Simulation summary

Cl3F (Cmc21) by r²SCAN+D3(BJ) (remark: doubtful) -> electron effective mass 1.21 electron masses
C14H8Se2 (Pbca), at 1 GPa by rVV10 -> electron effective mass 1.93 electron masses
tetragonal Hf₃ZrO₈ (I4̄2m), +1% biaxial strain in the (001) plane by LAK (remark: doubtful) -> electron effective mass 0.92 electron masses
monoclinic C (C2/m), -0.5% uniaxial strain along [100] by GGA-PBEsol -> electron effective mass 0.44 electron masses; vs observed: unstrained C (diamond, Fd-3m): electron mass = 0.386 m_e (single crystal, conductivity, time-resolved cyclotron resonance)